Computed values

We ran r2SCAN+rVV10 on tetragonal MgPNS2 [I41/a, #88] and found that its E_form is -0.91 eV atom⁻¹.